Simulation summary

OFR2 predicts that cubic TiCo$_{4}$Pt (F$\bar{4}$3m, cubic) ((111) biaxial strain, ε$_{∥}$ = -1.5%, ε$_{⊥}$ = 0) (remark: doubtful) has a density of states within about 0.2 eV of the Fermi energy of 1.335 states/eV per atom, a spin polarisation of the electronic states near the Fermi level of -71.37 % and a maximum site-projected spin moment of 1.498 μB. OFR2 gives trigonal Ni$_{2}$AuSn$_{2}$ (P3m1, trigonal) a density of states within about 0.2 eV of the Fermi energy of 0.401 states/eV per atom.